First-principles data

CdHg2Zn2Se5 [R3m]
functional: M06
calculated E_g: 1.27 eV

InAl2N2As [P3m1], on the lattice of GaAl2N2As
functional: AM05
density of states N(E) averaged over approximately E_F ± 0.4 eV: 0.263 states/eV per atom